First-principles data

r2SCAN run on ScNi4Al in F-43m, cubic finished: magnetization M = 0.0 Bohr magnetons per atom
r2SCAN run on La2TiN3H in Immm, orthorhombic finished: magnetization M = 0.0 Bohr magnetons per atom
r²SCAN+rVV10 run on W2SeS2Cl in Pmm2, orthorhombic finished: magnetization M = 0.0 Bohr magnetons per atom
r²SCAN+rVV10 run on LiPdF3 in R-3, rhombohedral finished: magnetization M = 0.0 Bohr magnetons per atom
r2SCAN run on YPd3Si2 in Imma finished: magnetization M = 0.0 Bohr magnetons per atom
PBE run on Ca2Zr3Ni5Sb5 in I-4m2 finished: magnetization M = 0.0 Bohr magnetons per atom
r2SCAN run on Cd2(CN2)F2 in C2/m, monoclinic finished: magnetization M = 0.0 Bohr magnetons per atom
r²SCAN+rVV10 run on KSn3As3 in Pnma, orthorhombic finished: magnetization M = 0.0 Bohr magnetons per atom